Calculated properties

* gaseous AlC7H23N2Si2 in the saturated vapor over solid Al2(hmds)2(Me)2(NH2)2, molecular solid in P21/c, primitive cell of 2 formula units, assumed to pack like the corresponding gallium compound: r2SCAN-D4//rev-vdW-DF2 (remark: the same calculation in rev-vdW-DF2 missed its lab check on differences between like compounds; melting and decomposition are ignored; this method overstates metal-organics' vapor pressures, on average over tenfold; a very soft mode may overstate the entropy and pressure) mol. frac. at temp. where VP is 1 Torr 1.5e-07